DFT results

## V4TiC5 (space group R-3m), at a pressure of 6 GPa
LDA results
calculated band gap: 0.00 eV